Simulation summary

When BaWF6 (space group #225) is calculated with r2SCAN, the formation enthalpy is -3.1 eV atom⁻¹.

We ran PBEsol on ordered Mg0.5Hg0.5Te (space group #31) and found that its formation enthalpy is -0.5 eV atom⁻¹.